crystal; case; functional; remark; C 1s binding energy (referenced to the vacuum level of the adsorbate-free surface, calibrated to one measured line) [eV]
α-cristobalite SiO2(101) with 4.9 single silanols per nm²; "C atom (in C7H9Ru; bonded to 3 C and Ru) of the adsorbed product of the step O-H* + Ru(EtCp)(dmpd) → O-Ru(EtCp)* + Hdmpd (dmpd = 2,4-dimethylpentadienyl), coverage 0.61 per nm²"; r2SCAN ΔSCF on r2SCAN+rVV10 geometries; "its lab check passed, but had no case like this; the product may have lower forms"; 290.61